Calculated properties

* NiFeB, film, in (010) orientation,, ~8 Å thick ({100} of the parent tetragonal lattice), outermost Fe replaced by Co: DFT (PBEsol) net moment 0.64 μB/atom
* VO₂ (Pnma, orthorhombic), (010) face, 5.8 Å thick film: DFT (PBE) net moment 0.33 μB/atom
* MnNiAs2O6 (R3m): DFT-LDA net moment 0.50 μB/atom
* Co₃MnSi₄ (R3, rhombohedral): DFT (PBEsol) net moment 0.18 μB/atom
* brucite-type H₂CoO₂, nanosheet, 2-layer-thick film: rev-vdW-DF2 net moment 0.60 μB/atom
* NiMoSi (F-43m, cubic), (110) face, 5.9 Å thick film: DFT (PBE) net moment 0.20 μB/atom
* tolbachite (CuCl2) (C2/m): PBE+D4 net moment 0.33 μB/atom
* CrLiSSe (R3m, rhombohedral), (11-20) face, 3.6 Å thick film: r2SCAN meta-GGA net moment 0.75 μB/atom
* AlCo₂Ta (P4/mmm, tetragonal): DFT (PBE) net moment 0.44 μB/atom; vs measured: AlCo2Ta (phase not stated): saturation moment per atom = 0.375 μB (at 4.2 or 5 K)
* hcp Ni (P63/mmc), (0001) surface, 16.3 Å film: DFT (PBE) net moment 0.63 μB/atom
* Ni₃Pt₂Co, film, in (100) orientation,, ca. 13 Å thick, in the ordered crystal's own setting, outermost Pt sites occupied by Al: DFT (PBE) net moment 0.58 μB/atom
* ErCsSe₄ (P4/nbm, tetragonal), (100) face, 6.1 Å thick film: DFT (PBEsol) (remark: not the ground state) net moment 0.48 μB/atom